Compound	Symmetry	Method	Result
C₁₈H₃₄B₂FeN₂	P1̄	r²SCAN+rVV10	electric field gradient V_zz at B 1.96 ×10²¹ V/m²; (V_xx − V_yy)/V_zz at the B site 0.07; abs(C_Q) for B 1.93 MHz; highest NQR transition frequency for B 0.963 MHz
Al₂AuCaZn	I4mm	r2SCAN	ρλ product along the least favorable axis 13.4 ×10⁻¹⁶ Ω m²
C₁₄H₁₂MnNO₃	P1̄	r²SCAN+rVV10	electron density-of-states effective mass 12 m₀; electron effective density of states (Nc) at room temperature 9.8e+20 cm⁻³; splitting between the lowest and second-lowest conduction bands 0.01 eV; hole effective mass 10 m₀; valence-band density-of-states effective mass 11 m₀; effective density of states in the valence band at room temperature 8.8e+20 cm⁻³
GaSc₄Zn₃	R3̄m	r2SCAN	n(Ga 4p) per atom summed over filled states 3.0; Ga 4p-band center vs. E_F (occupied states) -2.27 eV
PtRhTa	Imm2	r2SCAN	Re ε_r at 633 nm wavelength 6.9; imaginary part of the dielectric function at 633 nm 19
IrPt₄U	F4̄3m	r2SCAN	unscreened Drude plasma frequency ħω_p 3.35 eV; −ε_1/ε_2 at 633 nm 0.16; solar absorptance α_s (opaque) 33 %; visible light transmission (VLT) through a 10 nm film 14 %; average interband contribution to Im(ε) in the 800–2500 nm range 69
Cl₈CsFe₂Hg	C2	r²SCAN+U+rVV10	Fe-site μ_spin magnitude (incl. SOC) 3.71 μ_B; spin contribution to the total magnetic moment with SOC 8.99 μB per formula unit
monoclinic FOSc	-	r2SCAN	electron effective mass m* along a direction tilted 29° from the reciprocal axis a* 2.6 m₀; electron m* at 29° relative to the c axis 3.5 m₀; electron effective mass m_e* along the b direction 5.0 m₀